Simulation summary

monoclinic ZrO₂(-111) hydroxylated to 4.5 bridged OH groups/nm², surface Zr atom (bonded to 6 O, and to O of the adsorbate; 1.2 Å below the adsorbate-free surface's top heavy atom) beside the adsorbed product of the step (O)2Zr(NEtMe)2* + H2O → (O)2Zr(NEtMe)(OH)* + HNEtMe (earlier: Zr(NEtMe)4 binds at O-H and loses NEtMe as HNEtMe, then the grafted group loses NEtMe as HNEtMe to another O-H), coverage = 0.75/nm2
functional: HSE06 ΔSCF on r²SCAN+rVV10 geometries
remark: its lab check passed, but had no case like this; its calibration, in a metal, may not carry over; the product may have lower forms; less sure for a transition metal in a compound
EB(Zr 3d5/2) (adsorbate-free surface E_vac = 0, calibrated to one experimental line): 186.44 eV